According to r2SCAN meta-GGA, Ca4Zn3Ga (space group R-3m) has a wavelength of the reflectance dip of 580 nm and a reflectance at the local minimum of the reflection spectrum of 52 %.

At the r2SCAN meta-GGA level, ScHf2Al9 (space group P4/mmm) shows a wavelength of the reflectance dip of 620 nm and a reflectance at the local minimum of the reflection spectrum of 47 %.